Computed values

| Compound | Symmetry | Case | Theory | Remark | Result |
|---|---|---|---|---|---|
| amorphous form of InGaZnO4 | - | O atom (bonded to 1 In and 3 Zn; 3.48 Å from the defect) at interstitial H (charge +1; as a hydroxyl; nearest metals Zn at 2.6 Å, In at 2.6 Å, Ga at 2.6 Å, In at 2.7 Å and Zn at 2.8 Å) | DFT (r2SCAN) | not checked against measurements; a learned potential made the glass; includes a lasting rearrangement of the glass; without the cell's charged background, about 0.2 eV higher per unit of positive charge; with the core hole its sign may differ | initial-state ΔBE(O 1s) vs. the O mean in the defect-free film 0.33 eV; ΔEB(O 1s, initial state) with respect to the same site in the defect-free cell 0.23 eV |
| In-Ga-O in the amorphous phase (In:Ga at. ratio 2:1) | - | O atom (bonded to 2 In and 1 Ga; 2.45 Å from the defect) at an O vacancy holding two H (charge +2; as one H on metal and a hydroxyl; the missing O was bonded to 4 In; nearest metals In at 2.1 Å, In at 2.2 Å, In at 2.5 Å, In at 2.6 Å and Ga at 3.6 Å) | LAK on r²SCAN geometries | such values missed their lab check; a learned potential made the glass | ¹⁷O quadrupolar coupling constant C_Q 3.87 MHz |
| fluorinated (111)-oriented slab of bixbyite In2O3 with 3.4 × 10¹⁴ fluorine atoms per cm² | - | reaction In(OCH3)* + F* + Si(CH3)3(OCH3)(g) → In(OCH3)2* + SiF(CH3)3(g) at a top In atom (originally bonded to 3 O and 3 F), surface unit cell of 1.78 nm² | ωB97M-V//r²SCAN+rVV10 | not checked against measurements | ligand uptake energy (negative = exothermic) -0.41 eV |
| TaN(001)/a-Al2O3/TaN(001) (+4.8 O/nm²) | - | added Ta atom (bonded to 6 O at 1.86 to 2.35 Å and 1 N at 2.17 Å; 2.4 Å into the amorphous Al2O3 from the electrode's outer plane) at Ta on Al's site (2.4 Å into the amorphous Al2O3 from the electrode's outer plane) in a stack | PBEsol ΔSCF on r²SCAN geometries | atoms' shifts narrowly missed their lab check; one small model of the interface; the stack has a lower, rebuilt form; a final state screened by an electron from the metal, up to 1 eV under the poorly screened one | shift in Ta 4f core-electron binding energy (CEBE) on going from TaF5 gas (vacuum-level zero) to the solid (Fermi-level zero) -9.60 eV; Ta 4f XPS chemical shift from the mean line of the electrode interior in the defect-free stack 1.68 eV; Ta 4f initial-state shift with respect to the average binding energy in the electrode interior of the defect-free stack 1.41 eV; final-state contribution to the Ta 4f core-level shift relative to the mean line inside the electrode without the defect 0.27 eV |
| wurtzite gallium(III) nitride | No. 186 | Ca-Be pair (CaGa–BeGa), overall spin moment 1 μB when the defect charge is -1, 0 μB when it is -2 | DD-r²SCAN | the pair isn't bound at some charges | transition level ε(-/2-) measured from the VBM 1.70 eV; transition level ε(-/2-) measured down from the CBM 1.99 eV |
| O-substituted GaAlAs2 (P-4m2, 1.56% of As atoms replaced, dopant density 3.4×10²⁰ cm⁻³) | - | ordered alloy, periodic array of neutral dopants, at the undoped r2SCAN lattice, site symmetry mm2, no spin-orbit coupling | TASK on r²SCAN geometries | not checked against measurements; another form is close in energy, and other methods may prefer it | theoretical mean energy of the lowest majority-spin impurity band in the gap above the valence band edge 0.91 eV; theoretical EIB,bottom − EV for the lowest majority-spin impurity band in the gap 0.68 eV; theoretical lowest majority-spin in-gap IB top above the VBM 1.00 eV; degree of filling of the lowest majority-spin impurity band in the forbidden gap 100 %; fraction on O of the lowest majority-spin impurity band in the gap 8 %; weight on atoms neighboring O of the lowest majority-spin impurity band in the band gap 43 % |
| Ta5N6 | No. 193 | interstitial Sn atom (Sn_i) | PBEsol on r²SCAN geometries | not checked against measurements; it pushes an atom of Ta off its site | dissolution energy of Sn, referenced to bulk Sn 5.78 eV |
| bare Si(001) slab with the (2×1) reconstruction | - | band of the umbrella of SnH3 bonded to Ge (one mode per cell) at the reacting site after the step SnH4(g) → SnH3* + H* (at neighbouring atoms of two dimers in one row (bare Ge and bare Ge)), 2.4 nm² supercell | r²SCAN+rVV10 | the product may have lower forms | harmonic frequency 638 cm^-1; ν̃_harm with H replaced by ²H 455 cm^-1 |
| extra Si atom at an interstitial site inside free-standing monolayer WSi2N4 | - | - | hybrid DFT (HSE06) | - | equilibrium charge state at midgap 0.00 e; most positive stable charge state 1 e; lowest thermodynamically stable charge state -1 e |
| pristine Ta(110) | - | O atom (in ORu; bonded to Ru, and to 2 Ta of the surface) of reacted RuO4 (split into ORu (on Ta) and 3 × O (on Ta)), coverage = 0.81/nm2 | r²SCAN on r²SCAN+rVV10 geometries | other products may be lower | initial-state Bader charge of O (no core hole) -1.09 e; q_Bader(O) with the core hole (hole charge included) -0.74 e; core-hole-induced increase in the adsorbate's Bader electron count (overestimates CT) 0.74 |
| theta-aluminum oxide | - | Hf-F pair (HfAl–FO), minimum-energy configuration at every charge state | hybrid DFT (HSE06) | not checked against measurements | lowest eigenvalue of the elastic dipole tensor in charge state -2, with the Fermi level at the VBM (positive for lattice expansion) 16.3 eV; intermediate principal component of the defect elastic dipole in charge state -2, Fermi energy at the valence-band maximum, positive for a defect that expands the host 24.1 eV; maximum eigenvalue of the elastic dipole tensor Pij for q = -2 and EF = E_VBM (positive = expansive) 25.4 eV |
| Ta(CH3)3Cl2* → Ta(CH3)3Cl* + Cl* over Al-terminated Al3Ta(110) in the presence of 3.6 CH3CH(CH2)CH3 per nm² | - | 1.4 nm² surface supercell | RPBE//rev-vdW-DF2 | the barrier may be too high, as the path starts above the reactants' lowest state; the saddle has no imaginary mode on a rigid slab; the layer rearranges into a higher form than its reference, and a lower one may exist; it binds differently on the clean surface | transition-state energy relative to that on the clean surface, both referenced to the gas phase 1.29 eV |